Computed values

compound; space group; system; theory; remark; result
monoclinic Ca2CuGe2; C2/m; +1% uniaxial strain along [100]; r2SCAN meta-GGA; -; "mean density of states in a window of roughly ±0.2 eV centred on E_F 0.302 states/eV per atom; energy difference ΔE with respect to the unstrained lattice 0.537 meV atom⁻¹; uniaxial normal stress (compression negative) 0.946 GPa"
Ba3Ga2Ge2; Immm; +2.4% biaxial strain in the (001) plane; DFT-LDA; -; mean density of states in a window of roughly ±0.2 eV centred on E_F 0.340 states/eV per atom
trigonal Cu7Ag2; P-31m; +4.5% shear strain between [0001] and [1-100]; r2SCAN+SOC; -; mean density of states in a window of roughly ±0.2 eV centred on E_F 0.258 states/eV per atom
tetragonal Pt6GaGe; I-42m; -0.8% biaxial strain in the (001) plane; HSE06 hybrid DFT; -; "mean density of states in a window of roughly ±0.2 eV centred on E_F 0.420 states/eV per atom; energy difference ΔE with respect to the unstrained lattice 1.374 meV atom⁻¹; mean in-plane stress (negative in compression) -1.795 GPa"
tetragonal V7Mo; P4/mmm; on the lattice of Nb7Mo; MS0; -; mean density of states in a window of roughly ±0.2 eV centred on E_F 2.211 states/eV per atom
Ru3CoPtNi; P4mm; -; DFT (PBEsol); -; "mean density of states in a window of roughly ±0.2 eV centred on E_F 1.351 states/eV per atom; spin polarisation of the electronic states near the Fermi level -3.28 %; largest local magnetic moment (spin contribution) 0.920 μB"
tetragonal YPdAs2; P4/nmm; -; HISS; -; mean density of states in a window of roughly ±0.2 eV centred on E_F 0.563 states/eV per atom
Mg5Sn3; P4/mmm; -; DFT (PBEsol); -; mean density of states in a window of roughly ±0.2 eV centred on E_F 0.413 states/eV per atom
In2STe2; P2/m; -; rev-vdW-DF2; -; mean density of states in a window of roughly ±0.2 eV centred on E_F 0.327 states/eV per atom
orthorhombic Pt3Ni3Zn2; Pmmm; -; DFT (PBEsol); -; "mean density of states in a window of roughly ±0.2 eV centred on E_F 0.952 states/eV per atom; spin polarisation of the electronic states near the Fermi level -14.06 %; Hill-averaged shear modulus G_H 75.82 GPa; Young's modulus (Voigt–Reuss–Hill average) 203.7 GPa; largest local magnetic moment (spin contribution) 0.489 μB; ν_H 0.343"
orthorhombic YAgAl; Imm2; -; WC; -; mean density of states in a window of roughly ±0.2 eV centred on E_F 0.544 states/eV per atom
tetragonal HfNb2N; P4/nmm; -; DFT (PBEsol); doubtful: the average over energy may be far from the value at the Fermi level itself, and can even change the other way; mean density of states in a window of roughly ±0.2 eV centred on E_F 0.790 states/eV per atom
tetragonal Ca3YPt4; I4/mmm; +1.5% uniaxial strain along [001], other dimensions held; DFT (PBEsol); -; "mean density of states in a window of roughly ±0.2 eV centred on E_F 0.313 states/eV per atom; energy difference ΔE with respect to the unstrained lattice 1.892 meV atom⁻¹; uniaxial normal stress (compression negative) 1.943 GPa"
tetragonal EuNiPb3; I4mm; -; DFT (PBEsol); doubtful: the average over energy may be far from the value at the Fermi level itself, and can even change the other way; "mean density of states in a window of roughly ±0.2 eV centred on E_F 0.704 states/eV per atom; spin polarisation of the electronic states near the Fermi level 44.53 %"
rhombohedral Ir3Ni2; R-3m; -; r2SCAN meta-GGA; -; "mean density of states in a window of roughly ±0.2 eV centred on E_F 1.125 states/eV per atom; spin polarisation of the electronic states near the Fermi level -23.10 %; largest local magnetic moment (spin contribution) 0.620 μB"
orthorhombic Ti3NbMn4; Pmmm; +2.25% shear strain between [010] and [100]; v2-sregTM; -; mean density of states in a window of roughly ±0.2 eV centred on E_F 0.991 states/eV per atom